DFT results

At the transition-state theory on HSE06-D3(BJ)//r2SCAN+rVV10 level, the reaction O-H* + Ru(tmm)(CO)3 → O-Ru(CO)3(tmm·H)* (Ru(tmm)(CO)3 = tricarbonyl(trimethylenemethane)ruthenium) at a full inhibitor layer of trimethoxy(propyl)silane (bound by Si(nPr)(OMe)3 + H* → SiC5H13O2* + CH4O; 2.3 per nm²) on hydroxylated monoclinic ZrO₂(1̄11) facet bearing 4.5 bridging OH groups per square nanometer (surface cell area 1.33 nm², p = 10 Pa) (remark: not checked against measurements; from a constrained structure, not a true saddle; the final products' energy is unknown; with estimated vibrations) shows a log10 of the net rate per site in s⁻¹, ignoring competing reactions (150 °C) of -39.3, a log10 of the net rate per site in s⁻¹, ignoring competing reactions (250 °C) of -31.9 and a log10 of the net rate per site in s⁻¹, ignoring competing reactions (350 °C) of -26.8.

At the r2SCAN-D4//ωB97X-D3(BJ) level, the reaction InCl₂(NC₄H₈)(g) + e⁻ → InCl₂⁻(g) + NC₄H₈(g) (ligand: pyrrolidino) (remark: not checked against measurements) shows a thermochemical threshold energy at 0 K of -1.18 eV.

At the GGA-PBEsol level, monoclinic HfO₂, space group P21/c, doped with beryllium (3.12% of cation sites) and containing 1.56% compensating oxygen vacancies (0 GPa, Hf₃₁BeO₆₃ quasirandom supercell, single configuration) (remark: not checked against measurements) shows a shortest edge of the pseudocubic cell of 5.088 Å, a middle edge of the pseudocubic cell of 5.170 Å and a longest edge of the pseudocubic cell of 5.275 Å.

At the transition-state theory on r2SCAN+rVV10 level, the reaction WCl5 → WCl4* + Cl* at a full inhibitor layer of (dimethylamino)trimethylsilane (bound by SiMe3(NMe2) → SiC5H14N* + ½ H2; 2.0 per nm²) on W(110) (clean surface) (surface cell area 1.48 nm², p = 10 Pa) (remark: not checked against measurements; from a constrained structure, not a true saddle; other bonds change too; the inhibitors move aside, over an unknown barrier; the product can fall back, so it assumes a further step that takes 1 s; with estimated vibrations) shows a log10 of the net rate per site in s⁻¹, ignoring competing reactions (250 °C) of 1.4, a log10 of the net rate per site in s⁻¹, ignoring competing reactions (400 °C) of 1.1 and a log10 of the net rate per site in s⁻¹, ignoring competing reactions (550 °C) of 0.9.